Calculated properties

* Ba2SrIrO6 (Fm-3m): GAM formation energy per atom -1.75 eV/atom
* Tl6AlGaPtO8 (#216): HSE (remark: doubtful: it includes the strain energy of another functional's geometry) formation energy per atom -1.15 eV/atom
* Ac2HfN2S2 (I4/mmm): HSE formation energy per atom -2.10 eV/atom
* LuAu2Sn (#225): HSE (remark: doubtful: it includes the strain energy of another functional's geometry) formation energy per atom -0.64 eV/atom
* ScCoGa5 (#123): HSE formation energy per atom -0.41 eV/atom
* Ba2IrS6 (#225): r²SCAN formation energy per atom -0.94 eV/atom
* CeMn3B2 (P6/mmm): SOGGA formation energy per atom -0.35 eV/atom
* Zr3Ga3Al2 (#47): GGA-PBEsol formation energy per atom -0.55 eV/atom